DFT results

Crystal, System, Functional, Remark, "log₁₀ of the first-order rate constant for reaction from the adsorbed state, in s⁻¹, at 100 °C", "log₁₀ of the first-order rate constant for reaction from the adsorbed state, in s⁻¹, at 200 °C", "log₁₀ of the first-order rate constant for reaction from the adsorbed state, in s⁻¹, at 300 °C", "log₁₀ of the first-order rate constant for reaction from the adsorbed state, in s⁻¹, at 400 °C"
SiO2(101) surface (α-cristobalite) bearing 4.9 OH/nm² as single silanols, "reaction O-WCl4* + AlHMe2 → O-WHCl3* + AlMe2Cl (ligand swap with a co-reactant; following O-H* + WCl5 → O-WCl4* + HCl; the grafted W is bonded to one O and one OH of the surface), surface supercell of 1.63 nm²", transition-state theory on RPBE//r²SCAN+rVV10, not checked against measurements; the products lie above the transition state, 8.6, 9.4, 9.9, 10.2